Compound  Symmetry  Functional  Result
C4H4ClNOS  P21/c  r2SCAN+SOC  hole-band spin splitting 0.00 meV; spin-splitting parameter α of the valence band 0.00 eV Å; magnitude of the conduction-band spin splitting 0.00 meV; spin-splitting coefficient α for conduction electrons 0.00 eV Å
BiScGeO5  C2/c  r2SCAN+SOC  hole-band spin splitting 0.00 meV; spin-splitting parameter α of the valence band 0.00 eV Å; magnitude of the conduction-band spin splitting 0.00 meV; spin-splitting coefficient α for conduction electrons 0.00 eV Å
C2H12B2N2  P21/c  r2SCAN+SOC  hole-band spin splitting 0.00 meV; spin-splitting parameter α of the valence band 0.00 eV Å; magnitude of the conduction-band spin splitting 0.00 meV; spin-splitting coefficient α for conduction electrons 0.00 eV Å
Cs3ScSb2  Ibam  r2SCAN+SOC  hole-band spin splitting 0.00 meV; spin-splitting parameter α of the valence band 0.00 eV Å; magnitude of the conduction-band spin splitting 0.00 meV; spin-splitting coefficient α for conduction electrons 0.00 eV Å
K3PO3S  P21/m  r2SCAN+SOC  hole-band spin splitting 0.00 meV; spin-splitting parameter α of the valence band 0.00 eV Å; magnitude of the conduction-band spin splitting 0.00 meV; spin-splitting coefficient α for conduction electrons 0.00 eV Å
KLiIBr  P3m1  r2SCAN+SOC  hole-band spin splitting 0.00 meV; magnitude of the conduction-band spin splitting 0.00 meV
SnSi(PO4)2  C2/m  r2SCAN+SOC  hole-band spin splitting 0.00 meV; spin-splitting parameter α of the valence band 0.00 eV Å; magnitude of the conduction-band spin splitting 0.00 meV; spin-splitting coefficient α for conduction electrons 0.00 eV Å
Ca3B2N4  Pnnm  r2SCAN+SOC  hole-band spin splitting 0.00 meV; spin-splitting parameter α of the valence band 0.00 eV Å; magnitude of the conduction-band spin splitting 0.00 meV; spin-splitting coefficient α for conduction electrons 0.00 eV Å
BiZnO2Cl  P21/m  r2SCAN+SOC  hole-band spin splitting 0.00 meV; spin-splitting parameter α of the valence band 0.00 eV Å; magnitude of the conduction-band spin splitting 0.00 meV; spin-splitting coefficient α for conduction electrons 0.00 eV Å
Ba16Re6O37  C2/m  r2SCAN+SOC  hole-band spin splitting 0.00 meV; spin-splitting parameter α of the valence band 0.00 eV Å; magnitude of the conduction-band spin splitting 0.00 meV; spin-splitting coefficient α for conduction electrons 0.00 eV Å
NaBaScBr6  P-31c  r2SCAN+SOC  hole-band spin splitting 0.00 meV; spin-splitting parameter α of the valence band 0.00 eV Å; magnitude of the conduction-band spin splitting 0.00 meV; spin-splitting coefficient α for conduction electrons 0.00 eV Å
RaPbZrTiO6  P4mm  r2SCAN+SOC  hole-band spin splitting 0.00 meV; magnitude of the conduction-band spin splitting 0.00 meV
Ba2La3Ti3NbO15  P3c1  r2SCAN+SOC  hole-band spin splitting 0.00 meV; magnitude of the conduction-band spin splitting 0.00 meV
Sn5F12  P21/c  r2SCAN+SOC  hole-band spin splitting 0.00 meV; spin-splitting parameter α of the valence band 0.00 eV Å; magnitude of the conduction-band spin splitting 0.00 meV; spin-splitting coefficient α for conduction electrons 0.00 eV Å
Cs3Ag3Ta2S8  C2  r2SCAN+SOC  hole-band spin splitting 0.00 meV; spin-splitting parameter α of the valence band 0.06 eV Å; magnitude of the conduction-band spin splitting 5 meV; spin-splitting coefficient α for conduction electrons 0.12 eV Å
Pb2Hg4O(NO3)6  Fd-3m  r2SCAN+SOC  hole-band spin splitting 0.00 meV; spin-splitting parameter α of the valence band 0.00 eV Å; magnitude of the conduction-band spin splitting 0.00 meV; spin-splitting coefficient α for conduction electrons 0.00 eV Å
Ca3S2Cl2  C2/m  r2SCAN+SOC  hole-band spin splitting 0.00 meV; spin-splitting parameter α of the valence band 0.00 eV Å; magnitude of the conduction-band spin splitting 0.00 meV; spin-splitting coefficient α for conduction electrons 0.00 eV Å
AuGeP  C2  r2SCAN+SOC  hole-band spin splitting 93 meV; magnitude of the conduction-band spin splitting 80 meV
PbAl2I2Br6  C2/m  r2SCAN+SOC  hole-band spin splitting 0.00 meV; spin-splitting parameter α of the valence band 0.00 eV Å; magnitude of the conduction-band spin splitting 0.00 meV; spin-splitting coefficient α for conduction electrons 0.00 eV Å
BeS  P63mc  r2SCAN+SOC  hole-band spin splitting 0.00 meV; magnitude of the conduction-band spin splitting 0.00 meV
Tl6SnBr8  R-3  r2SCAN+SOC  hole-band spin splitting 0.00 meV; spin-splitting parameter α of the valence band 0.00 eV Å; magnitude of the conduction-band spin splitting 0.00 meV; spin-splitting coefficient α for conduction electrons 0.00 eV Å
C12H12N4O8P2Zn2  P21/c  r2SCAN+SOC  hole-band spin splitting 0.00 meV; spin-splitting parameter α of the valence band 0.00 eV Å; magnitude of the conduction-band spin splitting 0.00 meV; spin-splitting coefficient α for conduction electrons 0.00 eV Å
CoGeSe  P21  r2SCAN+SOC  hole-band spin splitting 19 meV; magnitude of the conduction-band spin splitting 22 meV; spin-splitting coefficient α for conduction electrons 0.18 eV Å
ScCl3  R-3  r2SCAN+SOC  hole-band spin splitting 0.00 meV; spin-splitting parameter α of the valence band 0.00 eV Å; magnitude of the conduction-band spin splitting 0.00 meV; spin-splitting coefficient α for conduction electrons 0.00 eV Å